* amorphous phase of InGaZnO₄ (270 K/ps quench), metal with a share of the trapped electrons at interstitial H (charge -1; with two electrons trapped on metals): LAK on r2SCAN geometries (remark: such values missed their lab check, which had only other elements; a learned potential made the glass; some sites may ionize in a larger cell; some sites aren't minima in HSE06; some sites include a lasting rearrangement of the glass; most sites are probably less stable than at charge +1) mean magnitude of the ¹¹⁵In quadrupolar coupling constant C_Q over 38 sites where that atom is In 308 MHz, smallest absolute ¹¹⁵In quadrupole coupling constant C_Q among 38 sites where the atom is In 105 MHz, magnitude of the ¹¹⁵In NQCC C_Q, highest of 38 In-occupied sites 545 MHz, 1σ spread in the magnitude of C_Q(¹¹⁵In) across 38 In sites 83 MHz, site-averaged magnitude of C_Q for ¹¹⁵In coordinated to 4 O (18 sites) 287 MHz
* In-Ga-Zn oxide (amorphous, 1:1:2 metal atomic ratio), metal atom (of those within 4 Å) whose 1s level changes most at interstitial H (charge +1): LAK on r2SCAN geometries (remark: such values missed their lab check, which had only other elements; a learned potential made the glass; some sites include a lasting rearrangement of the glass) mean magnitude of the ¹¹⁵In quadrupolar coupling constant C_Q over 6 sites where that atom is In 188 MHz, smallest absolute ¹¹⁵In quadrupole coupling constant C_Q among 6 sites where the atom is In 98 MHz, magnitude of the ¹¹⁵In NQCC C_Q, highest of 6 In-occupied sites 334 MHz, 1σ spread in the magnitude of C_Q(¹¹⁵In) across 6 In sites 90 MHz
* In-Ga-Zn oxide (amorphous, 1:1:4 metal atomic ratio), metal atom (of those within 4 Å) whose 1s level changes most at an O vacancy (charge +2): r2SCAN (remark: such values missed their lab check, which had only other elements; a learned potential made the glass; some sites include a lasting rearrangement of the glass) mean magnitude of the ¹¹⁵In quadrupolar coupling constant C_Q over 6 sites where that atom is In 273 MHz, smallest absolute ¹¹⁵In quadrupole coupling constant C_Q among 6 sites where the atom is In 187 MHz, magnitude of the ¹¹⁵In NQCC C_Q, highest of 6 In-occupied sites 330 MHz, 1σ spread in the magnitude of C_Q(¹¹⁵In) across 6 In sites 62 MHz
* In-Ga-Zn oxide (amorphous, 2:1:2 metal atomic ratio), metal with a share of the trapped electrons at an O vacancy holding one H (charge -1; with two electrons trapped on metals): HSE06 on r2SCAN geometries (remark: such values missed their lab check, which had only other elements; a learned potential made the glass; most sites may ionize in a larger cell; some sites aren't minima in HSE06; some sites include a lasting rearrangement of the glass; most sites are probably less stable than at charge +1) mean magnitude of the ¹¹⁵In quadrupolar coupling constant C_Q over 28 sites where that atom is In 276 MHz, smallest absolute ¹¹⁵In quadrupole coupling constant C_Q among 28 sites where the atom is In 93 MHz, magnitude of the ¹¹⁵In NQCC C_Q, highest of 28 In-occupied sites 476 MHz, 1σ spread in the magnitude of C_Q(¹¹⁵In) across 28 In sites 91 MHz, site-averaged magnitude of C_Q for ¹¹⁵In coordinated to 3 O (6 sites) 334 MHz, site-averaged magnitude of C_Q for ¹¹⁵In coordinated to 4 O (13 sites) 264 MHz
* amorphous indium zinc oxide with an atomic In:Zn ratio of 1:1, nearest metal to an H on metal at an O vacancy holding two H (charge 0): LAK on r2SCAN geometries (remark: such values missed their lab check, which had only other elements; a learned potential made the glass; some sites aren't minima in HSE06; some sites include a lasting rearrangement of the glass) mean magnitude of the ¹¹⁵In quadrupolar coupling constant C_Q over 8 sites where that atom is In 248 MHz, smallest absolute ¹¹⁵In quadrupole coupling constant C_Q among 8 sites where the atom is In 101 MHz, magnitude of the ¹¹⁵In NQCC C_Q, highest of 8 In-occupied sites 393 MHz, 1σ spread in the magnitude of C_Q(¹¹⁵In) across 8 In sites 90 MHz
* amorphous indium gallium oxide with an atomic In:Ga ratio of 3:1, nearest metal to an H on metal at interstitial H (charge -1): r2SCAN (remark: such values missed their lab check, which had only other elements; a learned potential made the glass; some sites may ionize in a larger cell; some sites aren't minima in HSE06; some sites include a lasting rearrangement of the glass; most sites probably have a lower form) mean magnitude of the ¹¹⁵In quadrupolar coupling constant C_Q over 26 sites where that atom is In 241 MHz, smallest absolute ¹¹⁵In quadrupole coupling constant C_Q among 26 sites where the atom is In 86 MHz, magnitude of the ¹¹⁵In NQCC C_Q, highest of 26 In-occupied sites 534 MHz, 1σ spread in the magnitude of C_Q(¹¹⁵In) across 26 In sites 93 MHz, mean absolute value of C_Q(In-115) over the 10 sites bonded to 4 O plus 1 H 300 MHz, mean absolute value of C_Q(In-115) over the 14 sites bonded to 5 O plus 1 H 202 MHz
* amorphous In-Zn oxide (In:Zn = 1:5), metal with a share of the trapped electrons at an O vacancy holding one H (charge -1; with two electrons trapped on metals): r2SCAN (remark: such values missed their lab check, which had only other elements; a learned potential made the glass; most sites may ionize in a larger cell; some sites include a lasting rearrangement of the glass; most sites are probably less stable than at charge +1) mean magnitude of the ¹¹⁵In quadrupolar coupling constant C_Q over 10 sites where that atom is In 287 MHz, smallest absolute ¹¹⁵In quadrupole coupling constant C_Q among 10 sites where the atom is In 123 MHz, magnitude of the ¹¹⁵In NQCC C_Q, highest of 10 In-occupied sites 454 MHz, 1σ spread in the magnitude of C_Q(¹¹⁵In) across 10 In sites 102 MHz
* amorphous In-Ga-Zn oxide (In:Ga:Zn = 1:3:2), nearest metal to an H on metal at interstitial H (charge -1): HSE06 on r2SCAN geometries (remark: such values missed their lab check, which had only other elements; a learned potential made the glass; some sites include a lasting rearrangement of the glass; most sites probably have a lower form) mean magnitude of the ¹¹⁵In quadrupolar coupling constant C_Q over 5 sites where that atom is In 255 MHz, smallest absolute ¹¹⁵In quadrupole coupling constant C_Q among 5 sites where the atom is In 83 MHz, magnitude of the ¹¹⁵In NQCC C_Q, highest of 5 In-occupied sites 400 MHz, 1σ spread in the magnitude of C_Q(¹¹⁵In) across 5 In sites 123 MHz
* amorphous indium gallium oxide with an atomic In:Ga ratio of 1:2, metal with a share of the trapped electrons at an O vacancy holding one H (charge -1; with two electrons trapped on metals): HSE06 on r2SCAN geometries (remark: such values missed their lab check, which had only other elements; a learned potential made the glass; some sites may ionize in a larger cell; some sites aren't minima in HSE06; some sites include a lasting rearrangement of the glass; most sites are probably less stable than at charge +1) mean magnitude of the ¹¹⁵In quadrupolar coupling constant C_Q over 28 sites where that atom is In 314 MHz, smallest absolute ¹¹⁵In quadrupole coupling constant C_Q among 28 sites where the atom is In 134 MHz, magnitude of the ¹¹⁵In NQCC C_Q, highest of 28 In-occupied sites 517 MHz, 1σ spread in the magnitude of C_Q(¹¹⁵In) across 28 In sites 101 MHz, site-averaged magnitude of C_Q for ¹¹⁵In coordinated to 3 O (5 sites) 421 MHz, site-averaged magnitude of C_Q for ¹¹⁵In coordinated to 4 O (13 sites) 296 MHz
* amorphous indium gallium oxide with an atomic In:Ga ratio of 1:5, metal atom (of those within 4 Å) whose 1s level changes most at an O vacancy (charge +2): HSE06 on r2SCAN geometries (remark: such values missed their lab check, which had only other elements; a learned potential made the glass; some sites aren't minima in HSE06; most sites include a lasting rearrangement of the glass) mean magnitude of the ¹¹⁵In quadrupolar coupling constant C_Q over 6 sites where that atom is In 270 MHz, smallest absolute ¹¹⁵In quadrupole coupling constant C_Q among 6 sites where the atom is In 174 MHz, magnitude of the ¹¹⁵In NQCC C_Q, highest of 6 In-occupied sites 388 MHz, 1σ spread in the magnitude of C_Q(¹¹⁵In) across 6 In sites 91 MHz